Computed values

[GGA-PBEsol] YAuGe [P63mc], (11-20)-oriented surface, d_slab = 6.6 Å: surface energy γ = 1.46 J m-2